Computed values

orthorhombic RbBeCrS3 (rubidium beryllium chromium sulfide) [Cmcm] / DFT-r2SCAN / distance to the next valence band of its spin 0.01 eV
monoclinic FeSb(PO4)2 [P21/m] / r²SCAN+U+rVV10 / distance to the next valence band of its spin 0.00 eV